DFT results

| Formula | Case | Functional | Remark | EB(C 1s) (adsorbate-free surface E_vac = 0, calibrated to one experimental line) [eV] |
|---|---|---|---|---|
| clean surface of HfO2 in the amorphous phase | C atom (in C2H5O; bonded to 2 H, O and C) of reacted EtOH (split into C2H5O (on Hf) and H (on O)), adsorption density 0.84 nm⁻² | r2SCAN ΔSCF on r2SCAN+rVV10 geometries | its lab check passed, but had no case like this; one small patch, and a learned potential made the glass; other products may be lower | 291.64 |